Computed values

| Crystal | Case | Theory | Remark | Result |
|---|---|---|---|---|
| amorphous In-Ga-Zn oxide (In:Ga:Zn = 1:4:1) | Ga atom (bonded to 4 O; 3.18 Å from the defect) at an O vacancy holding two H (charge 0; as two H on metals; the missing O was bonded to 3 Ga; nearest metals Ga at 2.1 Å, Ga at 2.3 Å, Ga at 2.9 Å, Zn at 3.0 Å and Ga at 3.2 Å) | r²SCAN | not checked against measurements; a learned potential made the glass; includes a lasting rearrangement of the glass; with the core hole its sign may differ | initial-state contribution to the Ga 1s binding energy shift from the average over Ga atoms in the defect-free film 0.32 eV; defect-induced initial-state shift in the Ga 1s binding energy of the same atom 0.34 eV |
| fluorinated (-111)-oriented slab of monoclinic ZrO2 with 18.0 × 10¹⁴ fluorine atoms per cm² | reaction Zr* + 4 F* + 3 HBr(g) → Zr vacancy + ZrFBr3(g) + 3 HF(g) at a top Zr atom (originally bonded to 6 F; already out on the surface, 6.4 Å from its lattice site), reconstructed surface, 1.33 nm² cell | ωB97M-V//r2SCAN+rVV10 | r2SCAN+rVV10 missed its lab check on which materials etch; the surface has many rebuilt forms, and lower ones may exist; the surface is metastable, as it has a lower form | total reaction energy per atom removed 3.18 eV |
| hydroxylated α-cristobalite SiO2(101) (single silanols, 4.9 OH/nm²) | band of the bend of OH bonded to Si (mixed with the Si-O stretch of OH bonded to Si; bend of OH bonded to Hf and Si; the higher in wavenumber of 2 such; one mode per cell) at the reacting site after the step Hf-O-H* + AlMe3 → Hf-O-AlMe2* + CH4 (earlier: HfCl4 binds at O-H and loses Cl as HCl, then H2O replaces the grafted group's Cl with OH, releasing HCl (three times)), slab model with a cell area of 1.6 nm² | r2SCAN+rVV10 | not checked against measurements; the product may have lower forms | out-of-plane IR intensity per cell 0.7 km/mol |
| monoclinic HfO2 | Nb-on-Hf substitution paired with a vacant O site (NbHf–VO), charge -3, spin 1, on the O site with 3 Hf at a mean 2.08 Å, about C1 symmetry, nucleus: Hf with 6 O at 2.06 to 2.36 Å, 2.87 Å from the atom with the most spin | HSE | hardly checked against measurements for such a metal; the ground state is unsure; the isotropic part lacks core polarization | ¹⁷⁷Hf HFC principal value A_ii (lowest in magnitude) -0.74 MHz; ¹⁷⁷Hf HFC principal value A_ii (second largest in magnitude) -5.09 MHz; ¹⁷⁷Hf principal hyperfine coupling constant (largest in magnitude) -6.04 MHz |